Calculated properties

the gas-phase addition OsO4 + GeH4 → OsO2(GeH3O)(OH); transition-state theory with Eckart tunneling on PW6B95-D3(BJ)//ωB97X-D3(BJ) (remark: not checked against measurements; may be far slower at low pressure); log10 k at 100 °C (high-pressure limit, k in cm³ molecule⁻¹ s⁻¹) -20.7; log10 k at 200 °C (high-pressure limit, k in cm³ molecule⁻¹ s⁻¹) -18.9; log10 k at 300 °C (high-pressure limit, k in cm³ molecule⁻¹ s⁻¹) -17.7; log10 k at 400 °C (high-pressure limit, k in cm³ molecule⁻¹ s⁻¹) -16.9
the gas-phase ligand exchange TiHCpCl2 + SiH4 → TiH2CpCl + SiH3Cl; transition-state theory with Eckart tunneling on PW6B95-D3(BJ)//ωB97X-D3(BJ) (remark: not checked against measurements); log10 k at 100 °C (high-pressure limit, k in cm³ molecule⁻¹ s⁻¹) -25.9; log10 k at 200 °C (high-pressure limit, k in cm³ molecule⁻¹ s⁻¹) -23.3; log10 k at 300 °C (high-pressure limit, k in cm³ molecule⁻¹ s⁻¹) -21.6; log10 k at 400 °C (high-pressure limit, k in cm³ molecule⁻¹ s⁻¹) -20.4
the gas-phase abstraction Al(C2H5)3 + NH2 → Al(C2H4)(C2H5)2 + NH3; transition-state theory with Eckart tunneling on ωB97M-V//ωB97X-D3(BJ) (remark: in ωB97M-V at 300 °C it's limited by collisions, so only an upper bound; overstated, as the saddle lies below the reactants); log10 k at 100 °C (high-pressure limit, k in cm³ molecule⁻¹ s⁻¹) -9.2; log10 k at 200 °C (high-pressure limit, k in cm³ molecule⁻¹ s⁻¹) -9.2; log10 k at 300 °C (high-pressure limit, k in cm³ molecule⁻¹ s⁻¹) -9.1; log10 k at 400 °C (high-pressure limit, k in cm³ molecule⁻¹ s⁻¹) -9.1
gas-phase protolysis Ru(EtCp)(dmpd) + HCOOH → Ru(HCOO)(dmpd) + EtCpH, EtCpH: 1-ethylcyclopentadiene, dmpd: 2,4-dimethylpentadienyl; transition-state theory with Eckart tunneling on ωB97M-V//ωB97X-D3(BJ) (remark: this method missed its lab check on rates); log10 k at 100 °C (high-pressure limit, k in cm³ molecule⁻¹ s⁻¹) -37.5; log10 k at 200 °C (high-pressure limit, k in cm³ molecule⁻¹ s⁻¹) -32.7; log10 k at 300 °C (high-pressure limit, k in cm³ molecule⁻¹ s⁻¹) -29.5; log10 k at 400 °C (high-pressure limit, k in cm³ molecule⁻¹ s⁻¹) -27.3
gas-phase reaction Sn(CH3)4 + CH3CH2OH → Sn(CH3CH2O)(CH3)3 + CH4; transition-state theory with Eckart tunneling on PBE0-D3(BJ)//ωB97X-D3(BJ) (remark: the same calculation in ωB97M-V missed its lab check on rates); log10 k at 100 °C (high-pressure limit, k in cm³ molecule⁻¹ s⁻¹) -31.6; log10 k at 200 °C (high-pressure limit, k in cm³ molecule⁻¹ s⁻¹) -28.0; log10 k at 300 °C (high-pressure limit, k in cm³ molecule⁻¹ s⁻¹) -25.6; log10 k at 400 °C (high-pressure limit, k in cm³ molecule⁻¹ s⁻¹) -23.8
protolysis of Rh(C4H6)Cp with CH3OH in the gas phase, yielding Rh(CH2CHCHCH2)(CH3O) + CpH; transition-state theory with Eckart tunneling on r2SCAN-D4//ωB97X-D3(BJ) (remark: the same calculation in ωB97M-V missed its lab check on rates); log10 k at 100 °C (high-pressure limit, k in cm³ molecule⁻¹ s⁻¹) -30.9; log10 k at 200 °C (high-pressure limit, k in cm³ molecule⁻¹ s⁻¹) -26.4; log10 k at 300 °C (high-pressure limit, k in cm³ molecule⁻¹ s⁻¹) -24.1; log10 k at 400 °C (high-pressure limit, k in cm³ molecule⁻¹ s⁻¹) -22.6
SiH3N(CH3)2 + CF3 → SiH3N(CH2)(CH3) + CHF3 (abstraction, gas phase); transition-state theory with Eckart tunneling on CCSD(T)//ωB97X-D3(BJ) (remark: this method's rates of abstraction were about tenfold off measurements); log10 k at 100 °C (high-pressure limit, k in cm³ molecule⁻¹ s⁻¹) -16.7; log10 k at 200 °C (high-pressure limit, k in cm³ molecule⁻¹ s⁻¹) -16.2; log10 k at 300 °C (high-pressure limit, k in cm³ molecule⁻¹ s⁻¹) -15.8; log10 k at 400 °C (high-pressure limit, k in cm³ molecule⁻¹ s⁻¹) -15.5
gas-phase oxidative addition of CH3OH to CoCl2 to form CoH(CH3O)Cl2; transition-state theory with Eckart tunneling on ωB97M-V//ωB97X-D3(BJ) (remark: this method missed its lab check on rates; needs a change of spin, so may be far slower; may be far slower at low pressure; a path in another spin may be far faster); log10 of the high-pressure-limit rate constant (cm³ molecule⁻¹ s⁻¹) at 100 °C for the doublet pathway -51.1; log10 of the high-pressure-limit rate constant (cm³ molecule⁻¹ s⁻¹) at 200 °C for the doublet pathway -43.1; log10 of the high-pressure-limit rate constant (cm³ molecule⁻¹ s⁻¹) at 300 °C for the doublet pathway -37.8; log10 of the high-pressure-limit rate constant (cm³ molecule⁻¹ s⁻¹) at 400 °C for the doublet pathway -34.1
gas-phase reaction AlH(CH3)I + HI → AlHI2 + CH4; transition-state theory with Eckart tunneling on ωB97M-V//ωB97X-D3(BJ) (remark: this method missed its lab check on rates); log10 k at 100 °C (high-pressure limit, k in cm³ molecule⁻¹ s⁻¹) -16.9; log10 k at 200 °C (high-pressure limit, k in cm³ molecule⁻¹ s⁻¹) -16.2; log10 k at 300 °C (high-pressure limit, k in cm³ molecule⁻¹ s⁻¹) -15.7; log10 k at 400 °C (high-pressure limit, k in cm³ molecule⁻¹ s⁻¹) -15.3
gas-phase reaction BH(CH3)2 + H2 → BH2CH3 + CH4; transition-state theory with Eckart tunneling on r2SCAN-D4//ωB97X-D3(BJ) (remark: the same calculation in ωB97M-V missed its lab check on rates); log10 k at 100 °C (high-pressure limit, k in cm³ molecule⁻¹ s⁻¹) -24.4; log10 k at 200 °C (high-pressure limit, k in cm³ molecule⁻¹ s⁻¹) -21.9; log10 k at 300 °C (high-pressure limit, k in cm³ molecule⁻¹ s⁻¹) -20.3; log10 k at 400 °C (high-pressure limit, k in cm³ molecule⁻¹ s⁻¹) -19.1
gas-phase addition reaction of WOCl4 with HF giving W(OH)Cl4F; transition-state theory with Eckart tunneling on CCSD(T)//ωB97X-D3(BJ) (remark: not checked against measurements; may be far slower at low pressure; its basis overbinds saddles with such heavy atoms, so the barrier is probably too low); log10 k at 100 °C (high-pressure limit, k in cm³ molecule⁻¹ s⁻¹) -26.0; log10 k at 200 °C (high-pressure limit, k in cm³ molecule⁻¹ s⁻¹) -23.4; log10 k at 300 °C (high-pressure limit, k in cm³ molecule⁻¹ s⁻¹) -21.6; log10 k at 400 °C (high-pressure limit, k in cm³ molecule⁻¹ s⁻¹) -20.3
the gas-phase ligand exchange MoOCl4 + Ga(CH3)3 → MoO(CH3)Cl3 + Ga(CH3)2Cl; transition-state theory with Eckart tunneling on PBE0-D3(BJ)//ωB97X-D3(BJ) (remark: not checked against measurements; overstated, as the saddle lies below the reactants); log10 k at 100 °C (high-pressure limit, k in cm³ molecule⁻¹ s⁻¹) -15.6; log10 k at 200 °C (high-pressure limit, k in cm³ molecule⁻¹ s⁻¹) -15.6; log10 k at 300 °C (high-pressure limit, k in cm³ molecule⁻¹ s⁻¹) -15.5; log10 k at 400 °C (high-pressure limit, k in cm³ molecule⁻¹ s⁻¹) -15.4
gas-phase reaction RuHF4 + H2 → RuH2F3 + HF; transition-state theory with Eckart tunneling on r2SCAN-D4//ωB97X-D3(BJ) (remark: the same calculation in ωB97M-V missed its lab check on rates; a lower saddle may exist; one step's saddle wasn't found in DFT; needs a change of spin, so may be far slower); log10 of the high-pressure-limit rate constant (cm³ molecule⁻¹ s⁻¹) at 100 °C on the quartet surface -30.1; log10 of the high-pressure-limit rate constant (cm³ molecule⁻¹ s⁻¹) at 200 °C on the quartet surface -26.1; log10 of the high-pressure-limit rate constant (cm³ molecule⁻¹ s⁻¹) at 300 °C on the quartet surface -23.4; log10 of the high-pressure-limit rate constant (cm³ molecule⁻¹ s⁻¹) at 400 °C on the quartet surface -21.5
gas-phase reaction SiHI2NH2 + NH3 → SiI2(NH2)2 + H2; transition-state theory with Eckart tunneling on ωB97M-V//ωB97X-D3(BJ) (remark: this method missed its lab check on rates); log10 k at 100 °C (high-pressure limit, k in cm³ molecule⁻¹ s⁻¹) -31.4; log10 k at 200 °C (high-pressure limit, k in cm³ molecule⁻¹ s⁻¹) -28.0; log10 k at 300 °C (high-pressure limit, k in cm³ molecule⁻¹ s⁻¹) -25.6; log10 k at 400 °C (high-pressure limit, k in cm³ molecule⁻¹ s⁻¹) -23.9
gas-phase reaction BCl(CH3)2 + HCl → BCl2CH3 + CH4; transition-state theory with Eckart tunneling on PBE0-D3(BJ)//ωB97X-D3(BJ) (remark: the same calculation in ωB97M-V missed its lab check on rates); log10 k at 100 °C (high-pressure limit, k in cm³ molecule⁻¹ s⁻¹) -26.2; log10 k at 200 °C (high-pressure limit, k in cm³ molecule⁻¹ s⁻¹) -23.5; log10 k at 300 °C (high-pressure limit, k in cm³ molecule⁻¹ s⁻¹) -21.7; log10 k at 400 °C (high-pressure limit, k in cm³ molecule⁻¹ s⁻¹) -20.4
the gas-phase protolysis RuCp2 + CH3C(O)OH → Ru(CH3C(O)O)Cp + CpH; transition-state theory with Eckart tunneling on r2SCAN-D4//ωB97X-D3(BJ) (remark: the same calculation in ωB97M-V missed its lab check on rates); log10 k at 100 °C (high-pressure limit, k in cm³ molecule⁻¹ s⁻¹) -38.9; log10 k at 200 °C (high-pressure limit, k in cm³ molecule⁻¹ s⁻¹) -33.6; log10 k at 300 °C (high-pressure limit, k in cm³ molecule⁻¹ s⁻¹) -30.2; log10 k at 400 °C (high-pressure limit, k in cm³ molecule⁻¹ s⁻¹) -27.7
gas-phase reaction WH(CH3)5 + H2 → WH2(CH3)4 + CH4; transition-state theory with Eckart tunneling on CCSD(T)//ωB97X-D3(BJ) (remark: the same calculation in ωB97M-V missed its lab check on rates; its basis overbinds saddles with such heavy atoms, so the barrier is probably too low); log10 k at 100 °C (high-pressure limit, k in cm³ molecule⁻¹ s⁻¹) -16.5; log10 k at 200 °C (high-pressure limit, k in cm³ molecule⁻¹ s⁻¹) -15.7; log10 k at 300 °C (high-pressure limit, k in cm³ molecule⁻¹ s⁻¹) -15.2; log10 k at 400 °C (high-pressure limit, k in cm³ molecule⁻¹ s⁻¹) -14.8
reaction WOF4(g) + SiH2Cl2(g) → WO(SiHCl2)F3(g) + HF(g); transition-state theory with Eckart tunneling on ωB97M-V//ωB97X-D3(BJ) (ωB97X-V for some structures) (remark: not checked against measurements); log10 k at 100 °C (high-pressure limit, k in cm³ molecule⁻¹ s⁻¹) -43.0; log10 k at 200 °C (high-pressure limit, k in cm³ molecule⁻¹ s⁻¹) -36.9; log10 k at 300 °C (high-pressure limit, k in cm³ molecule⁻¹ s⁻¹) -33.0; log10 k at 400 °C (high-pressure limit, k in cm³ molecule⁻¹ s⁻¹) -30.1
gas-phase reaction Hf(CH3O)(MeCp)2(CH3) + SiH(NH2)3 → HfH(CH3O)(MeCp)(CH3) + Si(NH2)3(cyclo[C(CH3)CHCHCHCH]), second reactant: a molecular model of a hydride on nitride; surface modeled: silicon nitride; transition-state theory with Eckart tunneling on PW6B95-D3(BJ)//ωB97X-D3(BJ) (remark: not checked against measurements; another of the model's groups binds in the highest saddle, which may lie too low); log10 k at 100 °C (high-pressure limit, k in cm³ molecule⁻¹ s⁻¹) -38.4; log10 k at 200 °C (high-pressure limit, k in cm³ molecule⁻¹ s⁻¹) -33.9; log10 k at 300 °C (high-pressure limit, k in cm³ molecule⁻¹ s⁻¹) -30.9; log10 k at 400 °C (high-pressure limit, k in cm³ molecule⁻¹ s⁻¹) -28.8
gas-phase reaction Ta(OH)3Br2 + H2O → Ta(OH)4Br + HBr; transition-state theory with Eckart tunneling on PBE0-D3(BJ)//ωB97X-D3(BJ) (remark: the same calculation in ωB97M-V missed its lab check on rates; overstated, as the saddle lies below the reactants); log10 k at 100 °C (high-pressure limit, k in cm³ molecule⁻¹ s⁻¹) -12.7; log10 k at 200 °C (high-pressure limit, k in cm³ molecule⁻¹ s⁻¹) -13.0; log10 k at 300 °C (high-pressure limit, k in cm³ molecule⁻¹ s⁻¹) -13.2; log10 k at 400 °C (high-pressure limit, k in cm³ molecule⁻¹ s⁻¹) -13.3
the gas-phase protolysis Co(EtCp)2 + HCOOH → Co(EtCp)(HCOO) + EtCpH, EtCpH: 1-ethylcyclopentadiene; transition-state theory with Eckart tunneling on PBE0-D3(BJ)//ωB97X-D3(BJ) (remark: the same calculation in ωB97M-V missed its lab check on rates; needs a change of spin, so may be far slower; another path, which needs no crossing of spins, may set the rate); log10 of the high-pressure-limit rate constant (cm³ molecule⁻¹ s⁻¹) at 100 °C on the quartet surface -18.2; log10 of the high-pressure-limit rate constant (cm³ molecule⁻¹ s⁻¹) at 200 °C on the quartet surface -17.4; log10 of the high-pressure-limit rate constant (cm³ molecule⁻¹ s⁻¹) at 300 °C on the quartet surface -16.8; log10 of the high-pressure-limit rate constant (cm³ molecule⁻¹ s⁻¹) at 400 °C on the quartet surface -16.4
protolysis of Rh(C4H6)Cp with CH3CH2OH in the gas phase, yielding Rh(CH2CHCHCH2)(CH3CH2O) + CpH; transition-state theory with Eckart tunneling on r2SCAN-D4//ωB97X-D3(BJ) (remark: the same calculation in ωB97M-V missed its lab check on rates); log10 k at 100 °C (high-pressure limit, k in cm³ molecule⁻¹ s⁻¹) -30.9; log10 k at 200 °C (high-pressure limit, k in cm³ molecule⁻¹ s⁻¹) -26.8; log10 k at 300 °C (high-pressure limit, k in cm³ molecule⁻¹ s⁻¹) -24.6; log10 k at 400 °C (high-pressure limit, k in cm³ molecule⁻¹ s⁻¹) -23.1
gas-phase reaction MoF5 + HCOOH → Mo(HCOO)F4 + HF; transition-state theory with Eckart tunneling on PW6B95-D3(BJ)//ωB97X-D3(BJ) (remark: the same calculation in ωB97M-V missed its lab check on rates; a lower saddle may exist; overstated, as the saddle lies below the reactants); log10 k at 100 °C (high-pressure limit, k in cm³ molecule⁻¹ s⁻¹) -14.0; log10 k at 200 °C (high-pressure limit, k in cm³ molecule⁻¹ s⁻¹) -14.1; log10 k at 300 °C (high-pressure limit, k in cm³ molecule⁻¹ s⁻¹) -14.1; log10 k at 400 °C (high-pressure limit, k in cm³ molecule⁻¹ s⁻¹) -14.1
gas-phase abstraction Co(EtCp)2 + H → Co(cyclo[C(CHCH3)CHCHCHCH])(EtCp) + H2; transition-state theory with Eckart tunneling on PW6B95-D3(BJ)//ωB97X-D3(BJ) (remark: not checked against measurements); log10 k at 100 °C (high-pressure limit, k in cm³ molecule⁻¹ s⁻¹) -11.5; log10 k at 200 °C (high-pressure limit, k in cm³ molecule⁻¹ s⁻¹) -11.3; log10 k at 300 °C (high-pressure limit, k in cm³ molecule⁻¹ s⁻¹) -11.1; log10 k at 400 °C (high-pressure limit, k in cm³ molecule⁻¹ s⁻¹) -11.0